We ran r2SCAN ΔSCF on r2SCAN+rVV10 geometries on a C atom (bonded to 3 H and C; 2.2 Å above the adsorbate-free surface's top heavy atom) of intact adsorbed iPrOH on dehydrated amorphous SiO2 with strained, exposed Si sites and 1.4 free OH/nm² (coverage 0.69 per nm²) (remark: not checked against measurements; one small patch, and a learned potential made the glass; the surface is metastable, as it has a lower form; at best metastable, as a reacted form is lower) and found that its C 1s XPS binding-energy shift relative to C bonded to 3 H and C in gaseous propan-2-ol, mean over 2 such atoms is 1.33 eV, its initial-state part of the C 1s shift (relative to C bonded to 3 H and C in gaseous iPrOH, a mean over 2 such atoms) is 1.93 eV and its final-state (screening) part of the C 1s shift (relative to C bonded to 3 H and C in gaseous iPrOH, a mean over 2 such atoms) is -0.60 eV.